{"formula": "H_i in the Mo(110)/a-Al₂O₃/Mo(110) stack with 6.2 excess O per nm²", "case": "1.1 Å from the outermost atomic plane of the electrode at interface 1, 8.9×10¹³ cm⁻²", "xc": "PBEsol", "remark": "one site in one model; only its sign was checked against measurements", "shift of the electron barrier (positive if the effective work function rises) [eV]": 0.01}
{"formula": "N-substituted O site in an a-Al₂O₃ stack with W(110) electrodes on both sides and 6.2 more O per square nanometre", "case": "interface 1, 1.2 Å from the electrode's outermost plane, site bonded to 1 Al and 3 W, 8.8×10¹³ /cm²", "xc": "r2SCAN", "remark": "one site in one model; only its sign was checked against measurements", "shift of the electron barrier (positive if the effective work function rises) [eV]": 0.10}
{"formula": "H on O's site in a stack of amorphous HfO2 between TaN(001) electrodes with 4.8 more O per nm²", "case": "1.9 Å from the electrode's outer plane at interface 1, at a site bonded to 2 Hf + 1 Ta, 8.0×10¹³ per cm²", "xc": "r2SCAN", "remark": "one site in one model; the defect moves or rebonds away from this site; only its sign was checked against measurements", "shift of the electron barrier (positive if the effective work function rises) [eV]": 0.07}
{"formula": "N vacancy in TiN(001)/m-ZrO₂(010)/TiN(001)", "case": "at interface 1, in the electrode monolayer next to the oxide, with 5 Ti–defect bonds, 9.2×10¹³ cm⁻²", "xc": "HSE06", "remark": "one site in one model; only its sign was checked against measurements", "shift of the electron barrier (positive if the effective work function rises) [eV]": -0.09}